Calculated properties

| formula | symmetry | method | ⟨d_NN⟩ (In site, 6-fold coordination) [angstrom] |
|---|---|---|---|
| InSbSTe₂ | Pm | GGA-PBEsol | 2.913 |
| AlIn₆N₇ | C2/m | GGA-PBE | 2.342 |